Computed values

| formula | case | theory | remark | layer-resolved out-of-plane cation–anion polar shift (cation layer 1) [Å] | layer-resolved out-of-plane cation–anion polar shift (cation layer 2) [Å] | layer-resolved out-of-plane cation–anion polar shift (cation layer 3) [Å] | layer-resolved out-of-plane cation–anion polar shift (cation layer 4) [Å] | layer-resolved out-of-plane cation–anion polar shift (cation layer 5) [Å] | layer-resolved out-of-plane cation–anion polar shift (cation layer 6) [Å] |
|---|---|---|---|---|---|---|---|---|---|
| a shorted capacitor of polar (Pca21) Hf0.5Zr0.5O2 (111) between Ru(0001) electrodes | 6 cation planes thick, ordered alloy, hcp Ru strained to fit the film, abrupt single-domain model, polarization counted from cubic fluorite, polarized from bottom to top, with one added O atom just under cation plane 3 from the bottom (by its place in the cubic fluorite), one per 45 Å², neutral cell, planes counted from the interface that the polarization points away from | r2SCAN+rVV10 | not checked against measurements; the defect may be spread over several sites | 0.41 | 0.54 | 0.23 | 0.14 | 0.16 | 0.20 |
| Au(001)/PbTiO3(001)/SrRuO3(001) capacitor, listed top to bottom, with SrO-ended SrRuO3 and tetragonal P4mm PbTiO3, in short circuit | 17 cation planes thick, ending in TiO2, cubic perovskite SrRuO3 and fcc Au strained to fit the film, abrupt single-domain model, polarized away from the top interface, reached by spontaneous reversal from the opposite polarity, planes counted from the interface that the polarization points away from | r2SCAN+rVV10 | not checked against measurements; the top electrode is strained by up to 5.7% | 0.25 | 0.23 | 0.24 | 0.28 | 0.23 | 0.28 |
| short-circuited Rh/o-Hf0.5Zr0.5O2/Rh heterostructure (polar Pca2_1 phase, all layers (111)-oriented) | 6 cation planes thick, ordered alloy, fcc Rh strained to fit the film, abrupt single-domain model, polarization counted from cubic fluorite, with 1/2 N added for each outermost cation at its top interface, polarized toward the top interface, planes counted from the interface that the polarization points away from | r2SCAN+rVV10 | not checked against measurements | 0.15 | 0.19 | 0.19 | 0.18 | 0.19 | 0.23 |
| wurtzite Al0.67Sc0.33N(0001) film sandwiched between two Pt(111) electrodes under short-circuit boundary conditions | 8 cation planes thick, ordered alloy with zigzag chains of the rarer cation, fcc Pt strained to fit the film, abrupt single-domain model, polarized from bottom to top, with one N vacancy in the layer of cation plane 2 from the bottom, one per 55 Å², neutral cell, planes counted from the interface that the polarization points away from | r2SCAN+rVV10 | not checked against measurements | 0.32 | 0.49 | 0.51 | 0.52 | 0.51 | 0.51 |
| MFM capacitor at 0 V (ferroelectric: tetragonal P4mm PbTiO3 (001), both electrodes: Cr (001)) | 16 cation planes thick, ending in TiO2 below and PbO above, bcc Cr strained to fit the film, abrupt single-domain model, polarized toward the top interface, planes counted from the interface that the polarization points away from | r2SCAN+rVV10 | not checked against measurements | 0.33 | 0.42 | 0.31 | 0.43 | 0.32 | 0.43 |
| a shorted capacitor of tetragonal (P4mm) PbTiO3 (001) between RuO2-ended SrRuO3(001) electrodes | 17 cation planes thick, ending in PbO, cubic perovskite SrRuO3 strained to fit the film, abrupt single-domain model, with La in place of all the outermost cations at its top interface, polarized away from the top interface, reached by spontaneous reversal from the opposite polarity, planes counted from the interface that the polarization points away from | r2SCAN+rVV10 | not checked against measurements | 0.07 | 0.30 | 0.39 | 0.28 | 0.38 | 0.29 |